Computed values

AgAuMg₄NiRh (P3m1), (3+3) SL by r²SCAN => E_f -0.35 eV/atom